Calculated properties

We ran PW91 on a neutral Au vacancy in Ca2AuAgSb4 [P-4m2] (32-atom cell, from the pure elements) (remark: doubtful: it includes the strain energy of another functional's geometry) and found that its formation enthalpy is 0.73 eV. When a neutral Th vacancy defect (Vac(Th)) in ThTiB4 [Cmmm] (24-atom cell, from the pure elements) is calculated with PET-MAD-S 1.6 (machine-learned potential), the formation enthalpy is 5.40 eV.